First-principles data

- RhSiY (Pnma, No. 62): DFT-r2SCAN shear modulus 66 GPa, Young's modulus 170 GPa
- MoN$_{2}$Zn (P6$_{3}$mc, No. 186): DFT-r2SCAN shear modulus 112 GPa, Young's modulus 293 GPa